Simulation summary

As2SO (P-1) by rVV10 (remark: doubtful: the cell and its end members may not have kept one structure) → energy relative to the composition-weighted average of AsS and AsO in their C2/m forms 31.66 meV atom⁻¹